Computed values

Crystal & Functional & Remark & Glass-limit thermal conductivity at room temperature from Cahill's formula [W/m·K] & Cahill minimum lattice thermal conductivity κ_min at high temperature [W/m·K] & Longitudinal sound velocity [km s⁻¹] & Shear wave speed [km s⁻¹] \\
\hline
amorphous bismuth titanium oxide (Bi₀.₅Ti₀.₅O₁.₇₅) & r2SCAN+rVV10 & a learned potential made the glass & 0.72 & 0.77 & 3.93 & 2.07 \\
a-Te₁₉.₄O₆₃.₉B₁₆.₇ & r2SCAN+rVV10 & a learned potential made the glass & 0.71 & 0.75 & 3.59 & 2.05 \\
amorphous In61Mg20Zn19 oxide & r2SCAN+rVV10 & a learned potential made the glass & 0.94 & 1.1 & 5.21 & 2.63 \\
amorphous Si95Al5 oxynitride with 24% N & r2SCAN+rVV10 & a learned potential made the glass & 1.2 & 1.5 & 7.05 & 4.10 \\
a-Te-Ge-Sb (38 at.% Ge and 22 at.% Sb, balance Te) & r2SCAN+rVV10 & a learned potential made the glass; its conductivities tend to be high & 0.31 & 0.31 & 2.64 & 1.47 \\
a-Si₀.₆₈₄N₀.₃₁₆:H (21 at.% H, mass density 2.555 g cm⁻³) & r2SCAN+rVV10 & a learned potential made the glass & 1.4 & 1.9 & 8.29 & 4.72 \\
amorphous Sn47Zn39In8Ge6 oxide & r2SCAN+rVV10 & a learned potential made the glass & 0.94 & 1.0 & 5.03 & 2.56 \\
amorphous In51Ge22Si14Zn13 oxide & r2SCAN+rVV10 & a learned potential made the glass & 0.88 & 0.98 & 4.80 & 2.44 \\
a-Ti-Nb-O (cation ratio Ti:Nb = 80:20) & r2SCAN+rVV10 & a learned potential made the glass & 1.1 & 1.3 & 5.96 & 3.23 \\
amorphous zirconium scandium aluminum niobium oxide (Zr₀.₆₆Sc₀.₂₂Al₀.₀₆Nb₀.₀₆O₁.₈₉) & r2SCAN+rVV10 & a learned potential made the glass & 1.1 & 1.3 & 6.28 & 3.26 \\
amorphous tin indium zirconium germanium oxide (Sn₀.₄₅In₀.₃₅Zr₀.₁₄Ge₀.₀₆O₁.₈₂₅) & r2SCAN+rVV10 & a learned potential made the glass & 0.95 & 1.1 & 5.21 & 2.68 \\
a-S-Se-Ge (33 at.% Se and 31 at.% Ge, balance S) & r2SCAN+rVV10 & a learned potential made the glass; its conductivities tend to be high & 0.28 & 0.29 & 2.39 & 1.30 \\
a-SiMgON (36.9 at.% Si, 3.6 at.% Mg, 23.8 at.% O and 35.7 at.% N) & r2SCAN+rVV10 & a learned potential made the glass & 1.5 & 2.0 & 8.64 & 5.02 \\
a-ZrAlHfYON (17.5 at.% Zr, 11.5 at.% Al, 4.1 at.% Hf, 4.1 at.% Y, 55.3 at.% O and 7.5 at.% N) & r2SCAN+rVV10 & a learned potential made the glass & 1.1 & 1.3 & 5.95 & 3.08 \\
amorphous silicon phosphorus aluminum oxide (Si₀.₆₈P₀.₁₇Al₀.₁₅O₂.₀₁) & r2SCAN+rVV10 & a learned potential made the glass; the cells have voids & 1.0 & 1.2 & 5.55 & 3.43 \\
a-S-Sb (16 at.% Sb, balance S) & r2SCAN+rVV10 & a learned potential made the glass; its conductivities tend to be high & 0.31 & 0.32 & 2.48 & 1.33 \\